DFT results

Q: What does DFT-r2SCAN give for SiNaTiOx glass (Si:Na:Ti = 81:14:5) (remark: a learned potential made the glass)?
A: The dielectric constant κ (static) is 4.85.